DFT results

| Compound | System | Functional | Remark | out-of-plane polar off-centering of cations relative to anions in cation plane 1 [Å] | out-of-plane polar off-centering of cations relative to anions in cation plane 2 [Å] | out-of-plane polar off-centering of cations relative to anions in cation plane 3 [Å] | out-of-plane polar off-centering of cations relative to anions in cation plane 4 [Å] | out-of-plane polar off-centering of cations relative to anions in cation plane 5 [Å] | out-of-plane polar off-centering of cations relative to anions in cation plane 6 [Å] |
|---|---|---|---|---|---|---|---|---|---|
| Pca2_1 Hf0.5Zr0.5O2(111) ferroelectric capacitor with Rh(111) electrodes under short-circuit boundary conditions | 6 cation planes thick, ordered alloy, fcc Rh strained to fit the film, abrupt single-domain model, polarization counted from cubic fluorite, with 1/2 O added and 1/2 H added for each outermost cation at its top interface, polarized away from the top interface, planes counted from the interface that the polarization points away from | r2SCAN+rVV10 | not checked against measurements | 0.16 | 0.16 | 0.16 | 0.17 | 0.16 | 0.22 |